- short-circuited stack of SrO-terminated SrRuO3(001) bottom electrode, tetragonal P4mm BaTiO3 (001) film and Pd(001) top electrode, 17 cation planes thick, ending in TiO2, cubic perovskite SrRuO3 and fcc Pd strained to fit the film, abrupt single-domain model, polarized away from the top interface, reached by spontaneous reversal from the opposite polarity, planes counted from the interface that the polarization points away from: r²SCAN+rVV10 (remark: not checked against measurements) layer-projected DOS at the Fermi energy, cation layer 13 0.00032 per eV per cation, layer-projected DOS at the Fermi energy, cation layer 14 2.7e-05 per eV per cation, layer-projected DOS at the Fermi energy, cation layer 15 0.0043 per eV per cation, layer-projected DOS at the Fermi energy, cation layer 16 0.0011 per eV per cation, layer-projected DOS at the Fermi energy, cation layer 17 0.067 per eV per cation